DFT results

Calculations on interstitial Fe (Fe_i) in cubic BAs (charge state +1, 3 unpaired electrons) with HSE06 (remark: its small supercell probably lowers the symmetry; rough, as its electronic state depends on the k-points) yield a minimum iron–arsenic separation r_min of 2.43 angstrom, a k_stretch(Fe–As) for the nearest As of 5.2 eV/Å², an interatomic distance r(Fe–As) to the 2nd through 3rd closest As atoms of 2.48 angstrom, a k_stretch(Fe–As) for the 2nd–3rd closest As atoms to Fe of 5.7 eV/Å², a distance from Fe to each of its 4th through 5th closest As neighbors of 2.49 angstrom and a Fe–As stretching force constant for the 4th to 5th nearest As atoms of 4.5 eV/Å².